Simulation summary

Within r²SCAN+rVV10, Bi1 Ca4 I5 (space group C2/m, #12) is found to have a Vzz at the Bi nucleus of 4.09 ×10²¹ V/m², an asymmetry parameter η of the Bi EFG tensor of 0.92, a Bi quadrupolar coupling magnitude of 41.7 MHz and a highest Bi NQR frequency of 6.45 MHz. C16H15NO8 (space group P-1, #2) was studied in HSE06 hybrid DFT, where its calculated smallest direct gap equals 3.25 eV and its calculated band gap with SOC equals 3.15 eV. Within r2SCAN meta-GGA, Ir4 Ni1 Ru1 (space group Pmmm, #47) is found to have a volume per atom of 13.5 Å³/atom. Fe9 O16 Ti3 (space group P-1, #2) was studied in r²SCAN+U, where its me* (⊥ bc) equals 26 m₀ and its me* at 17° from b equals 40 m₀. Within r2SCAN meta-GGA, Nb1 Ru2 Zn1 (space group P4/mmm, #123) is found to have an ωp of 4.87 eV, a Fermi-surface rms average of vF of 5.11 ×10⁵ m/s, a bulk resistivity × electron mean free path of 11.5 ×10⁻¹⁶ Ω m², a minimum plasma frequency of 4.38 eV, a ħω_p (max) of 5.74 eV and an electrical resistivity times electron mean free path (ρ·λ) for transport along the best axis of 9.26 ×10⁻¹⁶ Ω m². Within r2SCAN meta-GGA, Cs2Li2PuO4 (space group C2/m) is found to have a me* (DOS) of 15 m₀, an electron effective density of states (Nc) at 300 K of 1.4e+21 cm⁻³, an energy separation to the next conduction band of the same spin of 0.00 eV, a hole effective mass of 42 m₀, a density-of-states mass md* for holes of 20 m₀ and an effective DOS Nv (T = 300 K) of 2.3e+21 cm⁻³. Within r2SCAN meta-GGA, Y2O2Te (space group P63/mmc) is found to have an effective mass of electrons of 0.64 m₀. Within r²SCAN+rVV10 shifted to the HSE06 gap, Br8 Cu1 Ga2 Tl1 (space group P-3, #147) is found to have a photon energy hν at the 1 per micron onset of direct absorption of 3.60 eV, a calculated absorption edge offset above Eg of 0.44 eV, a photon energy hν at the 10 per micron onset of direct absorption of 3.91 eV, a coefficient of direct absorption for 589 nm light of 0.00 per μm and an ideal solar cell efficiency η (thickness L = 0.5 μm, direct absorption) of 1.1 %.